Computed values

With RPBE on r2SCAN geometries, we obtain for the recoil ejection of H from the surface of pristine Si(100) in the p(2×2) buckled-dimer reconstruction after an uptake of 1.7 H atoms nm⁻² (kick along the outward normal to the H atom, which has 1 H-Si bond to the surface and is outermost, 1.18 nm² cell at 0 K) (remark: the same calculation in r2SCAN missed its lab check on differences between elements' cohesive energies) a frozen-atom removal energy (to take neutral H far away with every atom frozen) of 3.33 eV.